β-Ga2O3, Mg on the Ga site paired with In on the Ga site, -1 charge state, on the gallium site with 6 oxygen neighbors between 1.94 and 2.07 Å by r2SCAN (remark: such values missed their lab check, which had only other elements) → initial-state Ga 2p binding-energy shift from the perfect crystal (mean over 2 atoms 2.7 Å from the defect's centre) -0.50 eV, initial-state Ga 2p binding-energy shift from the perfect crystal (one atom 4.0 Å from the defect's centre) -0.50 eV, initial-state Ga 2p binding-energy shift from the perfect crystal (one atom 4.1 Å from the defect's centre) -0.32 eV